Simulation summary

Ag2HfSiO5 (space group P212121)
functional: r2SCAN
heat of formation: -2.3 eV per atom